{"formula": "Sr2MgZn3In4", "sg": "No. 115", "xc": "DFT (r2SCAN)", "3d orbital population per Zn atom (occupied states)": 10, "mean energy of the filled zinc 3d states measured from the Fermi level [eV]": -7.39, "5s orbital population per In atom (occupied states)": 1.5, "mean energy of the filled indium 5s states measured from the Fermi level [eV]": -5.51, "5p orbital population per In atom (occupied states)": 3.1, "mean energy of the filled indium 5p states measured from the Fermi level [eV]": -2.12}
{"formula": "KAgCmTe3", "sg": "No. 63", "xc": "r2SCAN+rVV10", "shortest Ag–Te distance [Å]": 2.77, "minimum Cm–Te interatomic distance [Å]": 3.11, "shortest K–Te distance [Å]": 3.51}